First-principles data

With r2SCAN, we obtain for Ag on C's site in C [Fd-3m] (neutral, 3 unpaired electrons) a radial distance R of the 4 nearest C atoms from Ag of 1.90 angstrom and a stretching force constant between silver and each of its 4 nearest carbon atoms of 23.2 eV/Å².